Simulation summary

r²SCAN predicts that Li2MgBr3Cl in Amm2 has a Cl–neighbour distance averaged over the 4 closest atoms of 2.580 Å.
r²SCAN predicts that Ba3Br2Cl4 in Amm2 has a Cl–neighbour distance averaged over the 4 closest atoms of 3.314 Å.